Simulation summary

Calculations on a sheet of Sb4SSeTe4 (+1% uniaxial strain along a shortest lattice vector) with r²SCAN yield a lattice constant a of 4.216 Å, a lattice constant b of 7.271 Å, a mean distance to the nearest neighbour of 2.855 Å, a height between the outermost atoms of 7.337 Å, a shortest distance from Te to its first shell of neighbours of 2.897 Å and a longest distance from Te to its first shell of neighbours of 3.309 Å.
Calculations on Rh4CuAl5 intermetallic (space group P4/mmm, No. 123) (-2.4% isotropic strain within the (001) plane) with r²SCAN yield a lattice constant a of 2.893 Å, a lattice constant c of 15.33 Å, a density of 7.893 g/cm³, a mean distance to the nearest neighbour of 2.555 Å, a shortest distance from Rh to its first shell of neighbours of 2.555 Å and a longest distance from Rh to its first shell of neighbours of 2.563 Å.
With r2SCAN+D3(BJ), we obtain for Li2IrBr2Cl4 (space group P-1, No. 2) (+1% isotropic strain within the (001) plane) a lattice constant a of 6.259 Å, a lattice constant b of 6.346 Å, a lattice constant c of 6.677 Å, a density of 4.306 g/cm³, a mean distance to the nearest neighbour of 2.398 Å and a shortest distance from Br to its first shell of neighbours of 2.458 Å.
Calculations on LiLuNiPb intermetallic (space group F-43m, No. 216) with HSE06 yield a lattice constant a of 6.526 Å, a density of 10.70 g/cm³, a mean distance to the nearest neighbour of 2.826 Å, a shortest distance from Li to its first shell of neighbours of 2.826 Å and a longest distance from Li to its first shell of neighbours of 2.826 Å.
With HSE06, we obtain for Li2MnSiSe4 (space group I-42m) a lattice constant a of 5.661 Å, a lattice constant c of 11.62 Å, a density of 3.680 g/cm³, a mean distance to the nearest neighbour of 2.379 Å, a shortest distance from Mn to its first shell of neighbours of 2.589 Å and a longest distance from Mn to its first shell of neighbours of 2.589 Å.
Calculations on CdPb4S4Se (space group R3m) (+0.75% uniaxial strain along [11-20]) with r²SCAN yield a lattice constant a of 4.181 Å, a lattice constant c of 51.10 Å, a density of 7.359 g/cm³, a mean distance to the nearest neighbour of 2.915 Å, a shortest distance from Pb to its first shell of neighbours of 2.955 Å and a longest distance from Pb to its first shell of neighbours of 3.067 Å.
Calculations on Ca2MnO3 (calcium manganese oxide) (space group Immm, No. 71) (uniaxial strain ∥ [010]: +3.6%) with r²SCAN yield a lattice constant a of 3.274 Å, a lattice constant b of 4.888 Å, a lattice constant c of 9.801 Å, a density of 3.877 g/cm³, a mean distance to the nearest neighbour of 2.274 Å and a shortest distance from O to its first shell of neighbours of 2.243 Å.
With HSE06, we obtain for anatase TiO2 (space group I41/amd, No. 141) a lattice constant a of 3.762 Å, a lattice constant c of 9.602 Å, a density of 3.903 g/cm³, a mean distance to the nearest neighbour of 1.928 Å, a shortest distance from Ti to its first shell of neighbours of 1.928 Å and a longest distance from Ti to its first shell of neighbours of 1.980 Å. Measurements on it find a = 3.786 Å (anatase, 298 K) and a density of 3.9 g/cm³ (anatase, specific gravity).